First-principles data

Rh(acac)(cod) adsorbed on Rh(211) precovered with 1.1 acac per nm², 1.78 nm² cell, acac: acetylacetonate, cod: 1,5-cyclooctadiene; rev-vdW-DF2; shortest bond between an Rh atom of the adsorbate and an Rh atom of the surface 2.62 angstrom; minimum adsorbate–surface O–Rh distance 2.02 angstrom; minimum adsorbate–surface C–Rh distance 2.12 angstrom; minimum adsorbate–surface H–Rh distance 1.92 angstrom; longest intra-adsorbate C-C bond length 1.55 angstrom; intra-adsorbate Rh–O bond length 2.24 angstrom